{"compound": "Au3Mg2SnSr3", "space_group": "Amm2, #38", "system": "(010) facet, thickness t = 13.5 Å", "method": "r2SCAN+SOC", "density of electronic states g(E) within roughly 0.2 eV on either side of the Fermi level [states/eV per atom]": 0.577}
{"compound": "Hf5Te4", "space_group": "I4/m, #87", "system": "(110) facet, thickness t = 22.5 Å", "method": "HSE06", "density of electronic states g(E) within roughly 0.2 eV on either side of the Fermi level [states/eV per atom]": 0.411}
{"compound": "Au2In3", "space_group": "P6_3/mmc, #194", "system": "(0001) facet, thickness t = 13.2 Å", "method": "mBEEF", "remark": "doubtful", "density of electronic states g(E) within roughly 0.2 eV on either side of the Fermi level [states/eV per atom]": 0.351}
{"compound": "AlCoIrPt", "space_group": "P4mm, #99", "system": "(110) facet, thickness t = 5.9 Å", "method": "SCAN+rVV10", "density of electronic states g(E) within roughly 0.2 eV on either side of the Fermi level [states/eV per atom]": 0.606, "spin polarization ratio near the Fermi energy [%]": -31.14, "largest atomic spin magnetic moment [μ_B]": 2.156}
{"compound": "Ni3Pd", "space_group": "P4/mmm, #123", "system": "(110) facet, thickness t = 5.5 Å", "method": "r²SCAN", "density of electronic states g(E) within roughly 0.2 eV on either side of the Fermi level [states/eV per atom]": 1.247, "spin polarization ratio near the Fermi energy [%]": -78.12, "largest atomic spin magnetic moment [μ_B]": 0.893}
{"compound": "La2O3-type N3U2", "system": "(0001) facet, thickness t = 11.3 Å", "method": "GGA-PBEsol", "density of electronic states g(E) within roughly 0.2 eV on either side of the Fermi level [states/eV per atom]": 1.092, "spin polarization ratio near the Fermi energy [%]": 82.70, "largest atomic spin magnetic moment [μ_B]": 1.156}
{"compound": "GeS3Sc4", "space_group": "I4/mmm, #139", "system": "(100) facet, thickness t = 10.5 Å", "method": "r²SCAN", "density of electronic states g(E) within roughly 0.2 eV on either side of the Fermi level [states/eV per atom]": 0.318}
{"compound": "N2NiY2", "space_group": "I4/mmm, #139", "method": "HSE06", "density of electronic states g(E) within roughly 0.2 eV on either side of the Fermi level [states/eV per atom]": 0.031}
{"compound": "BaPtZnIn", "space_group": "R3m", "system": "(11-20) surface, 4.5 Å film", "method": "GGA-PBEsol", "density of electronic states g(E) within roughly 0.2 eV on either side of the Fermi level [states/eV per atom]": 0.707}
{"compound": "YIrO4", "space_group": "P21/c", "system": "(001) surface, 10.8 Å film", "method": "r²SCAN", "density of electronic states g(E) within roughly 0.2 eV on either side of the Fermi level [states/eV per atom]": 0.572}
{"compound": "CuMoPt2", "space_group": "P4/mmm, #123", "system": "(110) facet, thickness t = 7.8 Å", "method": "r²SCAN", "density of electronic states g(E) within roughly 0.2 eV on either side of the Fermi level [states/eV per atom]": 0.867}
{"compound": "Sc3Zn2Ga", "space_group": "P-3m1", "method": "HSE12s", "density of electronic states g(E) within roughly 0.2 eV on either side of the Fermi level [states/eV per atom]": 0.520}
{"compound": "Cu3Sn", "system": "(0001) slab, ~8 Å thick, outermost Sn replaced by In", "method": "r²SCAN", "density of electronic states g(E) within roughly 0.2 eV on either side of the Fermi level [states/eV per atom]": 0.421}
{"compound": "CoIrTa", "space_group": "P6_3/mmc, #194", "system": "(10-10) facet, thickness t = 11.0 Å", "method": "r²SCAN", "density of electronic states g(E) within roughly 0.2 eV on either side of the Fermi level [states/eV per atom]": 0.675}
{"compound": "GeOsSc", "space_group": "P-62m, #189", "system": "(10-10) facet, thickness t = 12.0 Å", "method": "r²SCAN", "density of electronic states g(E) within roughly 0.2 eV on either side of the Fermi level [states/eV per atom]": 0.426}
{"compound": "Mn2FeCo", "space_group": "I4/mmm", "system": "(100) surface, 5.2 Å film", "method": "r²SCAN", "density of electronic states g(E) within roughly 0.2 eV on either side of the Fermi level [states/eV per atom]": 1.135, "spin polarization ratio near the Fermi energy [%]": -53.69, "largest atomic spin magnetic moment [μ_B]": 3.647}